First-principles data

decomposition of surface-bound SiH3CH3 to surface-bound SiH2CH3 and H on Si-terminated MnP-type RhSi(011) (b < a < c) bearing a Cl precoverage of 8.8 per nm², cell cross-section 1.58 nm^2 by r2SCAN+rVV10//rev-vdW-DF2 (remark: the same calculation in rev-vdW-DF2 missed its lab check on clean surfaces' barriers; it binds differently on the clean surface) => energy of the transition state less that on the clean surface, both relative to the gas 0.10 eV